* RbKVCl6 (No. 5): HSE06 calculated direct band gap 2.47 eV
* Rb2S (Pnma): r2SCAN+SOC hole-band spin splitting 0.00 meV, α (VB spin splitting) 0.00 eV Å, energy separation of the spin-split conduction bands 0.00 meV, spin-splitting coefficient α for conduction electrons 0.00 eV Å
* In4SnSe4 (No. 205): r2SCAN+rVV10 band gap pressure coefficient 95.5 meV/GPa, calculated ∂Eg/∂(ln V) -2.87 eV, calculated derivative of the smallest direct gap with respect to ln V -2.87 eV, bulk modulus 30.0 GPa
* LaYAsTe (No. 160): r2SCAN+rVV10 optical dielectric constant (real part, 633 nm) 6.8, imaginary permittivity ε″ at 633 nm 2.0
* C16H10Br12 (P-1): r2SCAN+rVV10 shear modulus 6.6 GPa, Young's modulus (Y) 16.6 GPa, Poisson coefficient 0.26, ρ 3.05 g/cc, bulk modulus 11.6 GPa, universal anisotropy index A^U 0.43
* In12Sn2Bi7 (P-6): r2SCAN+rVV10 density of states at the Fermi level with spin-orbit coupling 0.41 per eV per atom
* Sc2VRu5B2 (No. 127): r²SCAN 3d-projected electron count per Sc site in the occupied bands 1.8, normalized first moment of the occupied Sc 3d projected density of states about EF -2.17 eV, 3d-projected electron count per V site in the occupied bands 3.7, normalized first moment of the occupied V 3d projected density of states about EF -2.25 eV, 4d-projected electron count per Ru site in the occupied bands 7.3, normalized first moment of the occupied Ru 4d projected density of states about EF -2.53 eV
* BaVO3 (No. 20): r2SCAN+U E_above_hull 42 meV atom⁻¹, ρ 6.08 g/cc